DFT results

| Compound | Symmetry | Case | Theory | Remark | Result |
|---|---|---|---|---|---|
| clean (10-10)-oriented AlN surface | - | surface N atom (bonded to 3 Al, and to Si of the adsorbate; 0.1 Å above the adsorbate-free surface's top heavy atom) beside reacted SiH2Cl2 (split into ClH2Si (on Al and N) and Cl (on Al)), coverage 1.08 per nm² | r²SCAN ΔSCF on r²SCAN+rVV10 geometries | its lab check passed, but had no case like this; other products may be lower | core-level N 1s binding energy (from the vacuum level of the adsorbate-free surface, calibrated to one measured line) 402.37 eV; core-level N 1s binding-energy shift (relative to the substrate's own line) 1.26 eV; initial-state part of the N 1s shift (relative to the substrate's own line) 0.99 eV; final-state (screening) part of the N 1s shift (relative to the substrate's own line) 0.27 eV |
| gaseous WOCl3 | - | name: trichlorooxotungsten | binary-encounter-Bethe (BEB) theory on Hartree-Fock orbitals with an ωB97M-V threshold | not checked against measurements; Hartree-Fock's electronic state may differ from DFT's | total electron-impact ionization cross section at 70 eV 13.5 Å²; total electron-impact ionization cross section at 100 eV 13.3 Å²; total electron-impact ionization cross section at 200 eV 10.7 Å²; total electron-impact ionization cross section at 500 eV 6.36 Å²; total electron-impact ionization cross section at 1000 eV 3.87 Å² |
| SiC | P63mc | interstitial C at the C core of the basal 90° Shockley partial, 4H polytype, Burgers vector 1/3⟨1-100⟩, line along ⟨11-20⟩, glide plane (0001), core structure: glide set, with the double-period reconstruction, one defect per 12.3 Å of line | r2SCAN | - | distance of its best site from the core's centre (charge 0) 0.4 Å; excess Voronoi volume of its best site in the clean core (charge 0) -0.2 % |
| shorted BaTiO3 FeCAP (P4mm phase, (001) orientation) with RuO2-terminated SrRuO3(001) on both sides | - | 17 cation planes thick, ending in BaO, cubic perovskite SrRuO3 strained to fit the film, abrupt single-domain model, with Sr in place of all the outermost cations at its top interface, polarized toward the top interface | r²SCAN+rVV10 | not checked against measurements; sensitive to spin | electric displacement field in the film's middle 20.4 μC/cm² |
| β-silicon nitride | - | Si-site Cr, charge -1, spin 3/2, about Cs symmetry, nucleus: Si with 4 N at 1.68 to 1.76 Å, 3.0 Å from the atom with the most spin, mean of 2 alike | PBEsol on HSE06 geometries | the isotropic part lacks core polarization | isotropic ²⁹Si hyperfine coupling a -6.79 MHz; axial ²⁹Si hyperfine coupling b (A∥ = a + 2b) -0.75 MHz |
| Si(100)-(2×1), with one OH and one H on each dimer, and every OH on the same side of the row | - | band of the antisymmetric deformation of CH3 bonded to N (mixed with the antisymmetric deformation of CH3 bonded to C; the lower in wavenumber of 2 such; 3 modes per cell) at the reacting site after the step O-H* + Hf(NEtMe)4 → O-Hf(NEtMe)3* + HNEtMe, 1.2 nm² cell | rev-vdW-DF2 | the product may have lower forms | harmonic wavenumber (intensity-weighted mean) 1405 cm-1 |
| splitting of surface-bound CH3O into surface-bound HCHO and one hydrogen adatom on the (001) face of beta-Mo2N terminated by molybdenum and nitrogen | - | - | harmonic transition-state theory on r²SCAN+rVV10//rev-vdW-DF2 | the same calculation in rev-vdW-DF2 missed its lab check on barriers | log10 of the forward rate constant in s⁻¹ (200 °C) 5.1; log10 of the forward rate constant in s⁻¹ (300 °C) 6.3; log10 of the forward rate constant in s⁻¹ (400 °C) 7.2; log10 of the backward rate constant in s⁻¹ (300 °C, per site at unit coverages) 2.6 |
| bare Mo(110) slab | - | reaction PhPO3H2 → C6H6O3P* + H* (by C-H scission; PhPO3H2 = phenylphosphonic acid), 1.12 nm² cell, gas at 10 Pa | transition-state theory on optB88-vdW//r²SCAN+rVV10 | r2SCAN+rVV10 missed its lab check on sticking probabilities; with estimated vibrations | log10 of the rate constant of the reaction from the adsorbed state in s⁻¹ (250 °C) 5.8 |